Al6BeC7Nb14 in P63/m was studied in DFT-PBEsol, where its bulk modulus equals 183 GPa.
Within r²SCAN+rVV10, BiInTe in Pnma is found to have a bulk modulus of 25 GPa.
Ge2Ir5KSc in P4/mmm was studied in DFT (r2SCAN), where its bulk modulus equals 70 GPa.
Within r²SCAN+rVV10, Y2C electride in R-3m is found to have a bulk modulus of 67 GPa.